3C-silicon carbide, (B$_\text{Si}$–Al$_\text{Si}$) defect complex, 3C polytype, charge -1, spin 1/2, about Cs symmetry, nucleus: Si with 4 C at 1.88 to 1.90 Å, 1.89 Å from the atom with the most spin, mean of 2 alike by PBEsol on HSE06 geometries -> atomic spin population (Voronoi partitioning) 0.008 electrons
monoclinic hafnium oxide [P2$_1$/c, No. 14], (Cu$_\text{i}$–Sn$_\text{Hf}$) defect complex, charge +2, spin 1/2, about C1 symmetry, nucleus: Hf with 7 O at 2.04 to 2.23 Å and 1 Cu at 2.56 Å, 2.56 Å from the atom with the most spin by PBEsol on HSE06 geometries -> atomic spin population (Voronoi partitioning) -0.005 electrons
gallium phosphide, (H$_\text{i}$–V$_\text{P}$) defect complex, charge -1, spin 1/2, about Cs symmetry, nucleus: P with 4 Ga at 2.35 to 2.42 Å, 5.78 Å from the atom with the most spin, mean of 2 alike by r2SCAN on HSE06 geometries -> atomic spin population (Voronoi partitioning) 0.030 electrons
germanium, Cu$_\text{Ge}$, at the measured lattice, charge -2, spin 1/2, about Cs symmetry, nucleus: Ge with 4 Ge at 2.44 to 2.46 Å, 6.0 Å from the atom with the most spin by r2SCAN on HSE06 geometries (remark: probably depends on the cell's size; sensitive to the k-mesh) -> atomic spin population (Voronoi partitioning) 0.017 electrons
zincblende boron nitride, (C$_\text{B}$–C$_\text{B}$) defect complex, charge +1, spin 1/2, about Cs symmetry, nucleus: C with 3 N at 1.45 Å, part of the defect and with the most spin by r2SCAN on HSE06 geometries -> atomic spin population (Voronoi partitioning) 0.613 electrons
silicon, (Co$_\text{i}$–Zn$_\text{Si}$) defect complex, charge -1, spin 1, about C3v symmetry, nucleus: Si with 4 Si at 2.35 to 2.36 Å, 4.6 Å from the atom with the most spin, mean of 3 alike by HSE06 -> atomic spin population (Voronoi partitioning) 0.007 electrons, site-projected net spin of s character (PAW sphere) 0.001 electrons, PAW-sphere p spin population of the atom 0.003 electrons
monoclinic zirconia [P2$_1$/c, No. 14], (Sr$_\text{Zr}$–Cl$_\text{O}$) defect complex, charge -2, spin 1/2, on the O site with 3 Zr at a mean 2.09 Å, about C1 symmetry, nucleus: Zr with 7 O at 2.06 to 2.30 Å, 3.09 Å from the atom with the most spin by DD-PBE0 on HSE06 geometries -> atomic spin population (Voronoi partitioning) 0.189 electrons
rutile tin dioxide, Hg$_\text{Sn}$, charge 0, spin 1, about D2h symmetry, nucleus: Sn with 6 O at 2.06 to 2.07 Å, 5.73 Å from the atom with the most spin, mean of 8 alike by HSE06 -> atomic spin population (Voronoi partitioning) 0.000 electrons